Cd₂SSe in P4/mmm, +1.6% uniaxial strain parallel to [001]
functional: DFT (PBEsol)
energy relative to the unstrained structure: 1.576 meV per atom
uniaxial stress σ (positive in tension): 1.648 GPa

rock salt columbium carbide in Fm-3m, -2.4% isotropic strain within the (001) plane
functional: PET-OMat-S (machine-learned potential)
energy relative to the unstrained structure: 29.51 meV per atom
mean in-plane normal stress in the tension-positive convention: -18.49 GPa

AlF3 in Pm-3m, +1% biaxial strain in the (001) plane
functional: WC
energy relative to the unstrained structure: 2.434 meV per atom
mean in-plane normal stress in the tension-positive convention: 3.144 GPa

GaScN₂ in P4/mmm, (001)-plane biaxial strain: +4.5%, cell clamped out of plane
functional: DFT (PBEsol)
energy relative to the unstrained structure: 53.95 meV per atom
mean in-plane normal stress in the tension-positive convention: 16.56 GPa

Mo₄S₅Se₃ in P3m1, +2.4% isotropic strain within the (0001) plane
functional: PET-OMat-S+D3(BJ) (machine-learned potential)
energy relative to the unstrained structure: 15.34 meV per atom
mean in-plane normal stress in the tension-positive convention: 5.491 GPa

MoW₃S₈ in Imm2, under +2.25% shear between [100] and [010]
functional: PET-MAD-S 1.6+D3(BJ) (machine-learned potential)
energy relative to the unstrained structure: 0.420 meV per atom
shear stress τ: 0.294 GPa

GaZn₂CuSe₄ in R3m, -1% isotropic strain within the (0001) plane
functional: MACE-MPA-0 (machine-learned potential)
energy relative to the unstrained structure: 1.543 meV per atom
mean in-plane normal stress in the tension-positive convention: -1.059 GPa

Zn₅MgO₆ in Cm, (001)-plane biaxial strain: +2.4%, cell clamped out of plane
functional: rigid-ion Morse (force field)
energy relative to the unstrained structure: 13.35 meV per atom
mean in-plane normal stress in the tension-positive convention: 7.169 GPa

Ti₈CN₇ in Cmmm, +2% isotropic strain within the (001) plane
functional: PET-OMat-S (machine-learned potential)
energy relative to the unstrained structure: 13.16 meV per atom
mean in-plane normal stress in the tension-positive convention: 10.33 GPa

HfPtSi in F-43m, +2% biaxial strain in the (110) plane, other dimensions held
functional: DFT (PBE)
energy relative to the unstrained structure: 16.56 meV per atom
mean in-plane normal stress in the tension-positive convention: 6.754 GPa

Ni₄Co₂FeMn in C2/m, -3.6% uniaxial strain parallel to [001]
functional: PET-OMat-S (machine-learned potential)
energy relative to the unstrained structure: 12.34 meV per atom
uniaxial stress σ (positive in tension): -10.55 GPa

GaInAsSb in R3m, (10-10)-plane biaxial strain: +3%, cell clamped out of plane
functional: DFT (PBE)
remark: doubtful: it includes the strain energy of another functional's geometry
energy relative to the unstrained structure: -8.972 meV per atom

Nb₄CN₃ in Pmm2, under +1.12% shear between [100] and [001]
functional: PET-MAD-S 1.6 (machine-learned potential)
energy relative to the unstrained structure: 0.738 meV per atom
shear stress τ: 1.893 GPa

Cu₂Mn in Pnma, +3% uniaxial strain parallel to [100]
functional: SevenNet-0 (machine-learned potential)
remark: doubtful: it relaxed to a cell whose proportions differ from the given one's by over 8%
energy relative to the unstrained structure: 2.755 meV per atom
uniaxial stress σ (positive in tension): 2.115 GPa

Hf3VCN3 in I4mm, -0.5% biaxial strain in the (001) plane
functional: PET-OMat-S (machine-learned potential)
energy relative to the unstrained structure: 1.012 meV per atom
mean in-plane normal stress in the tension-positive convention: -2.875 GPa

Li8GeO6 in P63cm, +3% uniaxial strain along [1-100]
functional: PET-OMAD-S (machine-learned potential)
energy relative to the unstrained structure: 3.036 meV per atom
uniaxial stress σ (positive in tension): 3.446 GPa

Cu₂TeSe in P-6m2, -1% isotropic strain within the (0001) plane
functional: MACE-MPA-0 (machine-learned potential)
remark: doubtful: it relaxed to a cell whose proportions differ from the given one's by over 8%
energy relative to the unstrained structure: 0.830 meV per atom
mean in-plane normal stress in the tension-positive convention: -0.699 GPa

Hg₃S₂Se in C2, +1% isotropic strain within the (001) plane
functional: PET-OMAD-S+D3(BJ) (machine-learned potential)
energy relative to the unstrained structure: 0.638 meV per atom
mean in-plane normal stress in the tension-positive convention: 0.466 GPa

Al₂LaGe₂ in P-3m1, +0.75% isotropic strain within the (0001) plane
functional: PET-MAD-S 1.6 (machine-learned potential)
energy relative to the unstrained structure: 0.882 meV per atom
mean in-plane normal stress in the tension-positive convention: 0.820 GPa

berthierite (FeSb₂S₄), -0.8% uniaxial strain parallel to [100]
functional: DFT (PBEsol)
remark: doubtful
energy relative to the unstrained structure: 0.265 meV per atom
uniaxial stress σ (positive in tension): -0.570 GPa

SnTiBa₂O₆ in P4/mmm, +1% uniaxial strain parallel to [001]
functional: MACE-MPA-0 (machine-learned potential)
energy relative to the unstrained structure: 0.845 meV per atom
uniaxial stress σ (positive in tension): 1.935 GPa

PbO (plumbous oxide), two-dimensional (2D) nanosheet, biaxial strain ε∥ = +0.5%
functional: DFT (PBE)
energy relative to the unstrained structure: 0.329 meV per atom
average in-plane stress (tensile positive): 0.247 N/m

CdInAlO4 in R3m, +1.5% biaxial strain in the (0001) plane, other dimensions held
functional: LAK
energy relative to the unstrained structure: 5.201 meV per atom
mean in-plane normal stress in the tension-positive convention: 4.721 GPa

Sn₃Ge₃Si₂ in P3m1, -1% isotropic strain within the (11-20) plane
functional: GFN1-xTB (tight binding)
energy relative to the unstrained structure: 1.652 meV per atom
mean in-plane normal stress in the tension-positive convention: -1.002 GPa

Ta₆Ti in R-3, +2.25% isotropic strain within the (0001) plane
functional: EAM (force field)
energy relative to the unstrained structure: 16.48 meV per atom
mean in-plane normal stress in the tension-positive convention: 6.367 GPa

Al₂Ga₆NP₇ in Pm, +0.8% isotropic strain within the (100) plane
functional: MACE-MPA-0+D3(BJ) (machine-learned potential)
energy relative to the unstrained structure: 1.225 meV per atom
mean in-plane normal stress in the tension-positive convention: 1.283 GPa

ZnMg₃O₄ in R-3m, -0.5% uniaxial strain parallel to [0001]
functional: SevenNet-0 (machine-learned potential)
energy relative to the unstrained structure: 0.175 meV per atom
uniaxial stress σ (positive in tension): -1.173 GPa

Cs₂NaInCl₆ (cesium sodium indium chloride) in Fm-3m, -1.6% isotropic strain within the (001) plane
functional: PET-OMAD-S+D3(BJ) (machine-learned potential)
energy relative to the unstrained structure: 2.749 meV per atom
mean in-plane normal stress in the tension-positive convention: -1.054 GPa

NiIrDy₂ in Fm-3m, uniaxially strained by +1.5% along [001], zero transverse strain
functional: PET-OMat-S (machine-learned potential)
energy relative to the unstrained structure: 2.221 meV per atom
uniaxial stress σ (positive in tension): 2.385 GPa

BiSBr (bismuth thiobromide), two-dimensional (2D) nanosheet, biaxial strain ε∥ = +0.75%
functional: DFT (PBEsol)
energy relative to the unstrained structure: 0.642 meV per atom
average in-plane stress (tensile positive): 0.465 N/m

MgSnSTe in R3m, (0001)-plane biaxial strain: -1.5%, cell clamped out of plane
functional: rev-vdW-DF2
energy relative to the unstrained structure: 4.347 meV per atom
mean in-plane normal stress in the tension-positive convention: -1.835 GPa

V2CO in R-3m, -1% biaxial strain in the (0001) plane
functional: DFT (PBE)
remark: doubtful: it includes the strain energy of another functional's geometry
energy relative to the unstrained structure: 8.632 meV per atom